Calculated properties

Na3Sr3AsSb2 in P-62m, at 1.5 GPa | PET-OMat-S (machine-learned potential) | volume per atom: 29.6 A^3/atom
Mg$_{2}$Hg$_{4}$Se$_{5}$S in Cm, +1.5% biaxial strain in (100), no Poisson relaxation | PBEsol | theoretical VBM–CBM gap: 0.17 eV
Cd$_{2}$Hg$_{2}$ZnSe$_{5}$ in Cm, lattice fixed to that of Cd$_{2}$Hg$_{2}$ZnS$_{5}$ | r2SCAN | theoretical minimum direct band gap: 0.633 eV
CsRbHOBr in Cm | HSE06 (remark: doubtful: the cells may differ in a second way, such as a distortion that only some of them made, so their differences needn't come from the stated change) | theoretical VBM–CBM gap: 4.67 eV